First-principles data

DFT-LDA run on stibnite antimony sulfide (space group Pnma, orthorhombic) finished: hole mass (harmonic mean over directions) = 0.975 m_e
AM05 run on lanthanum oxyorthosilicate (space group C2/c, monoclinic), biaxially strained by -3% in the (001) plane (remark: doubtful) finished: hole mass (harmonic mean over directions) = 2.961 m_e
r2SCAN+D3(BJ) run on C₁₈H₁₄O₂Se₂ (space group P1̄, triclinic), (001) in-plane biaxial strain of +3%, no out-of-plane cell relaxation (remark: doubtful) finished: hole mass (harmonic mean over directions) = 1.436 m_e
r2SCAN+D3(BJ) run on BiLuO₄ (space group P2₁/c, monoclinic) finished: hole mass (harmonic mean over directions) = 3.476 m_e